First-principles data

monoclinic lithium pertechnetate (LiTcO4) (P2/c, #13)
functional: r2SCAN
r2SCAN high-frequency relative permittivity: 4.53